Cu₂Au₅In (No. 139), (001) facet / DFT (r2SCAN) / surface energy: 0.84 J/m²
Ca₆GeO₈ (No. 225), (100) facet / DFT (r2SCAN) / surface energy: 0.68 J/m²
NaAlGeO₄ (No. 82), (100) facet / DFT (r2SCAN) / surface energy: 1.28 J/m²
CoAlGe (No. 62), (102) facet, no spin / DFT (r2SCAN) / surface energy: 1.47 J/m²
InGaS₂ (No. 36), (203) facet / r2SCAN+rVV10 (remark: perhaps lowered by a distortion) / surface energy: 0.69 J/m²
Y₆Ni₂₃ (No. 160), (10-14) facet / DFT (r2SCAN) / surface energy: 1.93 J/m²
LaCu₃Al₂ (No. 65), (010) facet / DFT (r2SCAN) / surface energy: 1.38 J/m²
NaHf2Nb2Ge2O (P4/nmm), (001) surface / DFT (PBEsol) / surface energy: 0.47 J/m²
silver tantalate (AgTaO₃) (No. 167), (10-14) facet / r2SCAN+rVV10 / surface energy: 1.28 J/m²
BaPtSb (No. 187), (0001) facet / DFT (r2SCAN) / surface energy: 0.84 J/m²
Zn₈FeGa₃O₉N₃ (No. 1), (110) facet / DFT (r2SCAN) / surface energy: 1.11 J/m²
Mo₂SiS₆ (No. 39), (140) facet / r2SCAN+rVV10 / surface energy: 0.68 J/m²
Na₂SnSe₂S (No. 12), (131) facet / DFT (r2SCAN) / surface energy: 0.29 J/m²
Ta₄Ni₂₅ (No. 217), (100) facet, no spin / RPBE / surface energy: 1.78 J/m²
RuTeS (No. 61), (010) facet / DFT (r2SCAN) / surface energy: 0.89 J/m²
In₂TeSe₄ (No. 87), (121) facet / r2SCAN+rVV10 / surface energy: 0.43 J/m²